1. hydroxylated (-111) surface of monoclinic HfO2 with 2.3 terminal and 2.3 bridging OH groups per nm², C atom (bonded to 2 H and O, and to O of the surface) of intact adsorbed HCHO, 0.76 nm⁻² coverage: HSE06 ΔSCF on r2SCAN+rVV10 geometries (remark: its lab check passed, but had no case like this; a bond of the surface opens) binding energy E_b of the carbon 1s level with respect to the vacuum level of the surface without adsorbates (calibrated to one measured line) 292.50 eV